Calculations on a neutral H interstitial in RbLiTe [P4/nmm] (48-atom cell) with PBEsol+SOC (remark: doubtful: differences from other cells or methods may come from unequal k-meshes, smearings or other settings) yield a largest local magnetic moment (spin contribution) of 0.207 μB.
With r2SCAN, we obtain for the (1 0 0) facet of tetragonal GaAg$_2$BS$_4$ [I$\bar{4}$] (5.5 Å slab) an electron affinity (EA) of 3.7 eV.
With SG4, we obtain for the (10$\bar{1}$0) facet of rhombohedral GaAg$_2$AuLa$_4$ [R$\bar{3}$m] (6.1 Å slab) (remark: doubtful: it includes the strain energy of another functional's geometry) a γ$_{surf}$ of 1.0 J/m^2.
With PBEsol+D3(BJ), we obtain for a chlorine atom occupying a sulfur lattice site (Cl$_{S}$) (site 2 of 3) in triclinic Cd$_6$S$_5$Se [P1] (sublattice concentration 1/15) a calculated largest E$_g$ near the Fermi energy of 0.833 eV and a calculated electronic gap between occupied and empty levels of 0.000 eV.
With HSE06, we obtain for CsRb3Se12 [P1] a formation energy referenced to the P$\bar{1}$ phases of CsSe$_3$ and RbSe$_3$ of 1.823 meV per atom.
Calculations on a neutral vacancy on the tantalum sublattice (V$_{Ta}$) (site 2 of 2) in orthorhombic Ta$_3$ZrC$_4$ [Pmmm] (supercell size: 32 atoms, reference: pure elements) with N12 (remark: doubtful: it includes the strain energy of another functional's geometry) yield a ΔE$_f$ of 6.0 eV.
With HISS, we obtain for the (1 0 1) facet of tetragonal Au$_2$SiTe$_4$ [I$\bar{4}$2m] (5.2 Å slab) a calculated E$_{gap}$ of 0.0 eV.
Calculations on a neutral Zn vacancy (site 1 of 2) in MgCdZn2Te4 [Pm] (32-atom cell) with TASK (remark: doubtful: the moment doesn't fit the electron count, so bands are partly filled on this k-mesh) yield a total magnetic moment per cell of 0.993 μB and a largest local magnetic moment (spin contribution) of 0.136 μB.
Calculations on the (1 0 0) facet of orthorhombic MgCa$_2$Se$_3$ [Immm] (6.1 Å slab) with PBEsol+D3(BJ) yield an ionization potential (IP) of 4.1 eV.
Calculations on a neutral vacancy on the ruthenium sublattice (V$_{Ru}$) (site 2 of 2) in tetragonal Al$_6$CuNi$_3$Ru$_2$ [P4mm] (48 atoms per supercell) with r2SCAN yield a mean density of states in a window of roughly ±0.4 eV centred on E$_F$ of 0.372 states/eV per atom.
Calculations on YInSe3 [R3m] with mTASK yield a directionally averaged hole effective mass (harmonic mean) of 1.024 mₑ.
With LAK, we obtain for cubic Ta$_2$LaKO$_6$ [Fm$\bar{3}$m] (remark: doubtful: it includes the strain energy of another functional's geometry) an enthalpy of formation of -3.1 eV atom⁻¹.
Calculations on monoclinic Sn$_2$Ni$_4$Sr$_4$SiGe$_5$ [Cm] with HSEsol yield a mean density of states in a window of roughly ±0.4 eV centred on E$_F$ of 0.365 states/eV per atom.
Calculations on monoclinic Ni$_3$Pt$_2$Co [Cm] with PBEsol yield a lowest zone-center optical phonon frequency (negative if imaginary) of 106.4 cm^-1.
Calculations on the (0 1 0) facet of orthorhombic CdTlSb [Pnma] (9.9 Å slab) with PBEsol yield a γ$_{surf}$ of 0.4 J/m^2.
Calculations on orthorhombic In$_2$Pd$_3$Sb [Cmcm] with PBEsol (remark: without LO-TO splitting) yield a highest phonon wavenumber at q = 0 (without LO–TO splitting) of 225 cm^-1.
Calculations on a sheet of Be2H3BO5 [P1] (1 layer) with optPBE-vdW yield a calculated E$_g$^dir of 2.929 eV.
With r2SCAN, we obtain for the (1 1 0) facet of tetragonal SnGa$_2$Te [I$\bar{4}$2d] (6.5 Å slab) an ionization potential (IP) of 4.6 eV.
With r2SCAN, we obtain for a neutral vacancy on the gold sublattice (V$_{Au}$) (site 2 of 4) in triclinic Ag$_4$Au$_7$Pd [P$\bar{1}$] (24 atoms per supercell) an average outward breathing displacement of the defect's nearest neighbours of -0.038 angstrom and a maximum atomic displacement in the host lattice of 0.075 angstrom.
Calculations on the (1 1 0) facet of tetragonal Hf$_5$Se$_4$ [I4/m] (21.9 Å slab) with r2SCAN yield a γ$_{surf}$ of 0.7 J/m^2.
With MACE-MPA-0 (machine-learned potential), we obtain for tetragonal W$_5$V$_3$ [P4/mmm] (remark: without LO-TO splitting) a highest phonon wavenumber at q = 0 (without LO–TO splitting) of 293 cm^-1.
Calculations on the (11$\bar{2}$0) facet of rhombohedral Zn$_4$SSe$_2$Te [R3m] (10.0 Å slab) with r2SCAN yield an ionization potential (IP) of 5.6 eV.
Calculations on the (100) surface of Cs2NbCl4I2 [I4/mmm] (3.9 Å film) with PBEsol yield a mean density of states in a window of roughly ±0.2 eV centred on E$_F$ of 1.674 states/eV per atom.
With HISS+SOC, we obtain for the (11$\bar{2}$0) facet of hexagonal WN$_2$ [P6$_4$22] (6.8 Å slab) (remark: doubtful: it includes the strain energy of another functional's geometry) a γ$_{surf}$ of 2.9 J/m^2.
With MS0, we obtain for cubic Mn$_3$Cr$_4$CeO$_{12}$ [Im$\bar{3}$] (remark: not the ground state; doubtful: the average over energy may be far from the value at the Fermi level itself, and can even change the other way) a mean density of states in a window of roughly ±0.4 eV centred on E$_F$ of 0.313 states/eV per atom.
With GW (G₀W₀@HSE06), we obtain for monoclinic In$_2$BaO$_4$ [P2$_1$/m] a median optical excitation energy of 10.32 eV.
Calculations on SrPtCu4 [P-6m2] with r2SCAN yield a unit-cell parameter a of 5.244 angstrom and a length of lattice vector c of 4.090 angstrom.
With HSE12s, we obtain for the (1 1 0) facet of tetragonal W$_3$VTa$_2$ [P4/mmm] (8.9 Å slab) a calculated E$_{gap}$ of 0.0 eV.
With MACE-MPA-0 (machine-learned potential), we obtain for orthorhombic V$_3$Ta$_3$N$_{10}$ [Amm2] (remark: doubtful: the cell and its end members may not have kept one structure) a formation energy referenced to the Cmcm phases of Ta$_3$N$_5$ and V$_3$N$_5$ of 32.54 meV per atom.
Calculations on a slab model of the (010) surface of Bi$_4$In$_2$Ba$_3$ (approximately 7 Å thick, indexed in the ordered unit cell, with Al on the outermost In sites) with r2SCAN yield an electron affinity (EA) of 2.9 eV.
Calculations on cubic Ni$_3$MnS$_4$ [P$\bar{4}$3m] with r²SCAN+rVV10+SOC yield a mean density of states in a window of roughly ±0.4 eV centred on E$_F$ of 0.566 states/eV per atom.
Calculations on a (11-20) slab of NiBaO3 [P63mc, no. 186] (thickness t = 5.6 Å) with PBEsol yield an ionization potential (IP) of 4.4 eV.